Calculated properties

| crystal | symmetry | method | remark | excess enthalpy over a mechanical mixture of I4/m Sr2PbTiO6 and I4/m Ca2PbTiO6 [meV atom⁻¹] |
|---|---|---|---|---|
| SrCaPbTiO6 | I-4, #82 | MACE-MPA-0 (machine-learned potential) | doubtful: the cell and its end members may not have kept one structure | -1.848 |
| SrCa3Pb2Ti2O12 | P-4, #81 | PBE | doubtful: it includes the strain energy of another functional's geometry | 1.884 |